We ran DFT-r2SCAN on AlInGaN3 in Imm2, #44 (using the ScInAlN3 cell parameters) and found that its calculated energy band gap is 1.53 eV.

We ran PET-MAD-S 1.6+D3(BJ) (machine-learned potential) on B1 zinc oxide (+0.5% equibiaxial strain in (001)) and found that its lowest Γ-point phonon frequency excluding acoustic modes (imaginary reported as negative) is 252.1 cm⁻¹.

We ran MACE-MPA-0+D3(BJ) (machine-learned potential) on Mn2SeTe in C222 (+1% uniaxial strain along [001]) (remark: doubtful) and found that its elastic strain energy is 0.249 meV/atom and its stress along the uniaxial loading direction (positive for tension) is 0.285 GPa.

We ran optB86b-vdW on SnSi5 in Imm2, #44 (pressurized to 1.5 GPa) and found that its atomic volume is 22.0 Å³/atom.

We ran DFT-PBEsol on PdSe (palladium(II) selenide) in P42/m, #84 and found that its density of electronic states g(E) within roughly 0.4 eV on either side of the Fermi level is 0.219 states/eV per atom.

When SnCdMgGeO6 in R3, #146 (uniaxial strain ∥ [1-100]: +2%) is calculated with DFT-PBEsol, the atomic volume is 11.1 Å³/atom.

When Zn2CoO3 in Cm, #8 is calculated with DFT-PBEsol, the lattice parameter a is 5.560 angstrom, the b is 9.620 angstrom, the c-axis lattice parameter is 3.191 angstrom, the volumetric mass density is 5.647 g/cm³, the average nearest-neighbor distance is 1.952 angstrom and the conventional-cell β is 125.0 °.

When LaLuAl2O6 in R32 is calculated with DFT-PBEsol, the conduction-band effective mass is 1.70 m_0.

When chalcopyrite copper gallium sulfide (relaxed from the Cc phase) is calculated with DFT-PBE, the E − E(I-42d) is 0.000 meV/atom.

We ran GFN1-xTB (tight binding) on a sheet of Zr2Se3S (-3% biaxial strain in its plane) and found that its calculated E_g (direct) is 0.612 eV.

We ran PET-OMat-S (machine-learned potential) on Co3IrRu3 in P3m1, #156 (uniaxial strain ∥ [0001]: -3%) and found that its elastic strain energy is 14.44 meV/atom and its stress along the uniaxial loading direction (positive for tension) is -12.14 GPa.

When V2HfN3 in I4/mmm, #139 is calculated with DFT-PBEsol, the volumetric mass density is 9.217 g/cm³, the average nearest-neighbor distance is 2.010 angstrom, the lattice parameter a is 3.008 angstrom, the c-axis lattice parameter is 12.84 angstrom and the avg. NN distance at the V site (6 neighbors) is 2.132 angstrom.